Computed values

[PET-MAD-S 1.6+D3(BJ) (machine-learned potential)] monoclinic Mg3Zn5O8 in Cm, no. 8, (100) in-plane biaxial strain of -0.75%: strain energy per atom = 0.850 meV atom⁻¹, avg. in-plane stress (+ = tension) = -1.585 GPa
[PET-OMAD-S+D3(BJ) (machine-learned potential)] monoclinic MoW3S6Se2 in Cm, no. 8, under uniaxial strain of -1.6% in the [001] direction: strain energy per atom = 3.184 meV atom⁻¹, applied uniaxial stress (σ > 0 for tension) = -3.739 GPa
[MACE-MPA-0 (machine-learned potential)] rhombohedral LaBiAl2O6 in R32, no. 155, +3% (0001) biaxial strain, out-of-plane dimension fixed: strain energy per atom = 26.83 meV atom⁻¹, avg. in-plane stress (+ = tension) = 12.00 GPa
[SevenNet-0 (machine-learned potential)] alpha-NaVO3, (100) in-plane biaxial strain of +0.5%: strain energy per atom = 0.134 meV atom⁻¹, avg. in-plane stress (+ = tension) = 0.279 GPa
[r2SCAN meta-GGA] tetragonal Ru3Rh2Al5 in P4/mmm, no. 123, (100) in-plane biaxial strain of +2% (remark: doubtful: it includes the strain energy of another functional's geometry): strain energy per atom = 9.421 meV atom⁻¹
[PET-OMAD-S (machine-learned potential)] orthorhombic Si2CN4 in Aea2, no. 41, (001) in-plane biaxial strain of -2%: strain energy per atom = 10.41 meV atom⁻¹, avg. in-plane stress (+ = tension) = -5.420 GPa
[MACE-MPA-0 (machine-learned potential)] tetragonal Na3Ag3O2I2 in P-4m2, no. 115, (001) in-plane biaxial strain of -1%: strain energy per atom = 0.727 meV atom⁻¹, avg. in-plane stress (+ = tension) = -0.578 GPa
[GFN1-xTB (tight binding)] trigonal Ge2Si in P3m1, no. 156, under uniaxial strain of -2% in the [11-20] direction: strain energy per atom = 3.222 meV atom⁻¹, applied uniaxial stress (σ > 0 for tension) = -2.188 GPa
[MACE-MPA-0 (machine-learned potential)] trigonal Ge5Si in P3m1, no. 156, +2.25% (11-20) biaxial strain, out-of-plane dimension fixed: strain energy per atom = 12.28 meV atom⁻¹, avg. in-plane stress (+ = tension) = 3.602 GPa
[GFN1-xTB (tight binding)] rhombohedral VTiCN in R3m, no. 160, under uniaxial strain of -1% in the [0001] direction: strain energy per atom = 0.790 meV atom⁻¹, applied uniaxial stress (σ > 0 for tension) = -2.664 GPa
[r2SCAN meta-GGA] trigonal HfMoSi2C4 in P3m1, no. 156, (0001) in-plane biaxial strain of -2%: strain energy per atom = 13.07 meV atom⁻¹, avg. in-plane stress (+ = tension) = -8.648 GPa
[revPBE] Cu3Au-type Pt3In, (111) in-plane biaxial strain of -1.6% (remark: doubtful: it includes the strain energy of another functional's geometry): strain energy per atom = 31.87 meV atom⁻¹
[PET-OMat-S (machine-learned potential)] monoclinic RuRhCo2 in C2/m, no. 12, (100) in-plane biaxial strain of -1%: strain energy per atom = 3.581 meV atom⁻¹, avg. in-plane stress (+ = tension) = -4.696 GPa
[r2SCAN meta-GGA] monoclinic Ta2NbVO10 in Pm, no. 6, (100) in-plane biaxial strain of -1%: strain energy per atom = 3.895 meV atom⁻¹, avg. in-plane stress (+ = tension) = -4.407 GPa
[PET-MAD-S 1.6 (machine-learned potential)] Ta2WMo2 in C2/m, +1% biaxial strain in the (001) plane: strain energy per atom = 3.008 meV atom⁻¹, avg. in-plane stress (+ = tension) = 2.905 GPa
[MACE-MPA-0 (machine-learned potential)] pre-perovskite PbTiO3, +2% strain along the [110] axis, no transverse cell relaxation: strain energy per atom = 1.504 meV atom⁻¹, applied uniaxial stress (σ > 0 for tension) = 1.470 GPa
[CHGNet 0.3.0 (machine-learned potential)] orthorhombic Nb3N5 in Cmcm, no. 63, +3.6% strain along the [100] axis, no transverse cell relaxation: strain energy per atom = 13.66 meV atom⁻¹, applied uniaxial stress (σ > 0 for tension) = 8.972 GPa
[DFT (PBEsol)] TaNb3As2Bi2 in Cm, -4.5% biaxial strain in the (010) plane: strain energy per atom = 49.84 meV atom⁻¹, avg. in-plane stress (+ = tension) = -9.668 GPa
[DFT (PBEsol)] orthorhombic tridymite (SiO2) in C2221, no. 20, +3% strain along the [010] axis, no transverse cell relaxation: strain energy per atom = 2.740 meV atom⁻¹, applied uniaxial stress (σ > 0 for tension) = 2.190 GPa
[DFT (PBE)] cubic perovskite CsCdCl3, (001) in-plane biaxial strain of -3%: strain energy per atom = 10.83 meV atom⁻¹, avg. in-plane stress (+ = tension) = -2.050 GPa
[GFN1-xTB (tight binding)] rhombohedral InAlPAs in R3m, no. 160, (0001) in-plane biaxial strain of +1%: strain energy per atom = 1.648 meV atom⁻¹, avg. in-plane stress (+ = tension) = 1.129 GPa
[DFT (PBEsol)] tetragonal GeO2, (001) in-plane biaxial strain of +0.5%: strain energy per atom = 0.440 meV atom⁻¹, avg. in-plane stress (+ = tension) = 1.828 GPa
[MACE-MPA-0+D3(BJ) (machine-learned potential)] rutile SnO2, applied [100]–[001] shear of +2.25%: strain energy per atom = 1.714 meV atom⁻¹, shearing stress = 1.978 GPa
[PET-MAD-S 1.6 (machine-learned potential)] monoclinic ZrO2 in P21/c, +3% biaxial strain in the (001) plane: strain energy per atom = 24.39 meV atom⁻¹, avg. in-plane stress (+ = tension) = 10.68 GPa